Calculated properties

## CaAg5P (P4/nmm)
DFT (PBEsol) results
intrinsic (phonon-limited) resistivity along the easy transport direction at room temperature: 5.20 micro-ohm cm
electrical resistivity anisotropy ratio (max/min): 19.04
resistivity due to phonon scattering at 77 K, calculated with Ziman's formula: 1.42 micro-ohm cm
relative temperature coefficient of the electron-phonon resistivity, d(ln ρ)/dT, at room temperature: 0.351 % per K
Drude scattering time τ at room temperature: 46.1 fs
DFT-PBEsol intraband plasma frequency: 3.74 eV